Simulation summary

clean ruthenium (0001) surface, reaction Hf(NO3)4 → Hf(NO3)4* (between the inhibitors) at a full inhibitor layer of (dimethylamino)trimethylsilane (bound by SiMe3(NMe2) → SiC5H14N* + ½ H2; 1.9 per nm²), 1.57 nm² of surface per supercell by optB88-vdW//r²SCAN+rVV10 (remark: not checked against measurements; other bonds change too; the inhibitors move aside, over an unknown barrier) => reaction energy to the adsorbed products, relative to the separated reactants -4.95 eV
reaction cyclo[CH(SiH)CHCHCHCH]* → (Cp)* + SiH* on Ni/Si-terminated NiSi(010) (axes b < a < c) by RPBE//rev-vdW-DF2 (remark: not checked against measurements) => ΔE_rxn (species adsorbed separately) -0.33 eV
otherwise clean 1 ML Ge/Si(001)-(2×1), reaction H* + H* → H2(g) (recombinative desorption) at the two atoms of one dimer (Ge-H and Ge-H), slab model with a 2.36 nm² lateral cell by RPBE//r²SCAN+rVV10 (remark: not checked against measurements; other bonds change too; the surface rearranged as it relaxed) => reaction energy to the separated products 0.76 eV, pre-desorption reaction energy (to adsorbed products) 0.79 eV, energy needed to release the adsorbed product into the gas phase -0.03 eV
reaction MoH(NH2)Cp2* + H* → Mo(NH2)Cp2* + H2* on Mo/N-terminated β-Mo2N(001) by optB88-vdW//rev-vdW-DF2 (remark: this method puts whole depositions too far uphill) => ΔE_rxn (species adsorbed separately) 0.32 eV
surface reaction W(CH3)(ads) + H(ads) → W(ads) + CH4(ads) on W(110) by r²SCAN+rVV10//rev-vdW-DF2 (remark: this method puts whole depositions too far uphill) => ΔE_rxn (species adsorbed separately) 0.73 eV
reaction TiI4* + SiI3* → TiI3* + SiI4* on Si-terminated TiSi(210) (axes b < c < a) by optB88-vdW//rev-vdW-DF2 (remark: this method puts whole depositions too far uphill; an adsorbate has partly split) => ΔE_rxn (species adsorbed separately) 0.13 eV
otherwise H-covered Si(110), reaction Ge2H6(g) → GeH3* + GeH3* (dissociative adsorption) at two bonded surface atoms (bare Si and bare Si), 1.25 nm² cell by HSE06-D3(BJ)//r²SCAN+rVV10 (remark: not checked against measurements; other bonds change too; the product isn't quite the equation's) => reaction energy with the separated reactants as the zero of energy, to the product -1.36 eV
the reaction N2H4* → NH2NH* + H* on Rh(111) precovered with 1.3 acac per nm², 1.57 nm² cell, acac: acetylacetonate by rev-vdW-DF2 (remark: not checked against measurements) => ΔE_rxn (species adsorbed separately) -0.22 eV
amorphous Si3N4 surface with 4.3 NH2 nm⁻² and 4.3 NH nm⁻², reaction [C2H3O2]* + Mo(NtBu)2(NMe2)2 → NMe2* + [C2H3O2]Mo(NtBu)2(NMe2) (Mo(NtBu)2(NMe2)2 = bis(tert-butylimido)bis(dimethylamido)molybdenum) at a full inhibitor layer of acetic acid (bound by AcOH + NH2* → C2H3O2* + NH3; 4.3 per nm²), less one molecule per cell,, 1.16 nm² of surface per supercell by r²SCAN+rVV10 (remark: not checked against measurements; its edge-sharing tetrahedra may be unusually reactive; one patch of a glass that a learned potential made; the slab has a lower form) => reaction energy to the adsorbed products, relative to the separated reactants -1.06 eV, reaction energy between isolated reactants and isolated products -0.32 eV
clean copper (111) surface, reaction Zr(NMe2)4 → C8H23N4Zr* + H* (by C-H scission; Zr(NMe2)4 = tetrakis(dimethylamido)zirconium) at a full inhibitor layer of butanethiol (bound by BuSH → C4H9S* + ½ H2; 6.1 per nm²), less one molecule per cell,, 1.48 nm² of surface per supercell by r²SCAN+rVV10 (remark: not checked against measurements; a product has no bond to the surface, and might desorb) => reaction energy to the adsorbed products, relative to the separated reactants 0.51 eV
surface reaction CHCHCHCC(a) → CHCHCH(a) + C2(a) over Ni-terminated Ni2Si(100) (δ phase, axes b < a < c) by rev-vdW-DF2 (remark: not checked against measurements) => ΔE_rxn (species adsorbed separately) 0.35 eV
Si(001)-2x1:H containing one P atom in the subsurface position right below the reaction site, reaction SiCl2(g) + H* → SiHCl2* (insertion in a surface bond) at a surface Si atom, slab model with a 2.36 nm² lateral cell by r²SCAN+rVV10 (remark: not checked against measurements; other bonds change too) => reaction energy with the separated reactants as the zero of energy, to the product -1.99 eV